Computed values

Q: What does PBEsol give for a (110) surface slab of NbRh2Al3 (about 8 Å thick (on the ordered crystal's own axes), with Cu for the outermost Al)?
A: The WF is 4.62 eV.